DFT results

DFT-PBE predicts that the (110) CrFeNiCu surface (P4mm) (3.4 Å film) has a work function of 4.55 eV.
DFT-PBE predicts that the (010) HfTaSi surface (Amm2) (5.3 Å film) has a work function of 3.90 eV.
DFT (r2SCAN) predicts that the (001) SbTe2I surface (Pmma) (17.0 Å film) has a work function of 5.07 eV.
DFT-PBEsol predicts that the (010) TiW surface (Cmmm) (4.5 Å film) has a work function of 4.75 eV.
DFT-PBEsol gives the (111) Al3Zn surface (Pm-3m) (13.9 Å film) a work function of 4.13 eV.
DFT (LDA) predicts that the (010) Fe2CoNi surface (Cm) (7.5 Å film) has a work function of 4.18 eV.
DFT (r2SCAN) predicts that the (010) ordered PtGe0.5Si0.5 surface (Pmc2_1) (11.9 Å film) has a work function of 4.67 eV.
DFT-PBEsol predicts that a (0001)-oriented film of AuAg3 (about 7 Å thick) has a work function of 4.77 eV.
PW91 predicts that a (110)-oriented film of ordered Ta0.5Nb0.5C (about 11 Å thick ({100} on the underlying cubic axes), with Ti for the outermost Nb) has a work function of 3.63 eV.
DFT (r2SCAN) gives the (001) surface of RuNi2Si6 (Immm) (5.8 Å film) a work function of 5.02 eV.
DFT-PBEsol gives the (001) palladium diarsenide surface (Pa-3) (12.0 Å film) a work function of 4.97 eV.
DFT-PBEsol gives the (11-20) surface of AlCo (P-6m2) (4.1 Å film) a work function of 4.21 eV.
WC predicts that a (001)-oriented film of TiAl2 (about 12 Å thick) has a work function of 4.32 eV.
DFT-PBEsol predicts that the (11-20) surface of La2Al2I (P63/mmc) (8.7 Å film) has a work function of 3.35 eV.
r²SCAN+SOC predicts that Hg_Ga in a sheet of gallium monoselenide (under -1% of biaxial strain in its plane, 25% Hg) (remark: doubtful) has a work function of 6.14 eV.
vdW-DF-C09 predicts that the (001) Ni3In2Bi2 surface (C2/m) (5.1 Å film) has a work function of 4.06 eV.
DFT-PBE predicts that the (110) ordered Hf0.5Ti0.5N surface (P4/mmm) (4.4 Å film) has a work function of 2.36 eV.
DFT (r2SCAN) predicts that the (010) surface of TiSi (Cmmm) (8.3 Å film) has a work function of 3.54 eV.
DFT-PBEsol gives the (100) Fe2Co surface (Fmmm) (4.2 Å film) a work function of 3.96 eV.
DFT-PBE gives an ultrathin sheet of TaMoS4 a work function of 5.94 eV.
DFT (LDA) predicts that the (110) CoAgAl2 surface (P4/mmm) (8.1 Å film) has a work function of 4.96 eV.
DFT-PBEsol gives the (0001) D019 Ni3Sn surface (10.6 Å film) a work function of 4.82 eV.
DFT (r2SCAN) predicts that the (001) AgCu2Sn surface (Cmcm) (8.8 Å film) has a work function of 4.53 eV.
AM05 gives a (100)-oriented film of TiNbO4 (about 10 Å thick ({110} on the underlying tetragonal axes), with S for the outermost O) a work function of 5.23 eV.